Computed values

| Compound | Symmetry | Theory | Remark | Formation enthalpy [eV per atom] |
|---|---|---|---|---|
| Rh1 Ru4 Sc5 | P4/mmm | r2SCAN-L | doubtful: it includes the strain energy of another functional's geometry | -0.7 |